Calculated properties

At the DFT-r2SCAN level, orthorhombic BiSeCl (Pnma) shows a mean atomic volume of 29.5 Å³ per atom.
According to DFT-HSE06, rhombohedral Ca<sub>3</sub>Cd<sub>2</sub>As<sub>2</sub>Se<sub>2</sub> (R-3m) has a theoretical bandgap of 1.93 eV.
At the r²SCAN+rVV10 level, tetragonal Ta<sub>2</sub>Co<sub>2</sub>GaSb (I-42d) shows an E<sub>form</sub> of -0.35 eV per atom.
At the DD-r²SCANH with spin-orbit coupling level, bixbyite-type Zr<sub>2</sub>ON<sub>2</sub> (Ibca) shows a DD-r2SCANH minimum direct gap minus fundamental gap of 0.16 eV.
At the DFT-HSE06 level, monoclinic SiPN<sub>3</sub> (Cc) shows a theoretical bandgap of 5.75 eV.
According to DFT-r2SCAN, tetragonal Ti<sub>2</sub>Mn<sub>2</sub>Pd<sub>3</sub>Bi (P4/nmm) has a mean atomic volume of 18.6 Å³ per atom.
According to r²SCAN+U, Ti4W6O25 (Cmcm) has a mean atomic volume of 17.1 Å³ per atom.
At the r²SCAN+rVV10 level, monoclinic BaCaMgTe<sub>3</sub> (C2/m) shows an E<sub>form</sub> of -1.67 eV per atom.
At the DFT-HSE06 level, BeInSiN3 (Cc) shows a theoretical direct gap E<sub>g</sub>^dir of 4.07 eV and a theoretical E<sub>g</sub> (with SOC) of 3.76 eV.
According to DFT-r2SCAN, Ag2Nb3O9 (P1) has a bulk modulus B<sub>0</sub> of 149 GPa.
At the r²SCAN+rVV10 level, trigonal NaZrInB (P-3m1) shows a net magnetization of 0.00 μ_B/atom.
According to DFT-r2SCAN, the (100) surface of BaCeGd11Cu3O24 (P1) (remark: may be polar) has a surface energy of 0.98 J m⁻².